DFT results

- tetragonal Ti4N3 (I4/mmm, No. 139), (100) facet, t_film = 8.4 Å: GGA-PBEsol surface formation energy 1.7 J m⁻²
- tetragonal AuAg3 (I4/mmm, No. 139), neutral silver monovacancy (site 2 of 2), 32-site supercell: GGA-PBEsol (remark: doubtful) DOS near EF (about ±0.4 eV) 0.267 states/eV per atom
- triclinic Na2B2Se7 (P-1, No. 2), neutral oxygen at an interstitial site, 44-atom cell, μi = μi(pure element): DFT-LDA (remark: doubtful: it includes the strain energy of another functional's geometry) ΔEf -1.8 eV
- monoclinic HgZn2S3 (P21, No. 4), (110) facet, t_film = 3.8 Å: HSE06 hybrid DFT calculated energy gap 3.3 eV